Simulation summary

- RhZr6Sb2 (P31m), Pb_Sb defect, sublattice concentration 1/6: r2SCAN+SOC DOS near EF (about ±0.4 eV) 0.803 states/eV per atom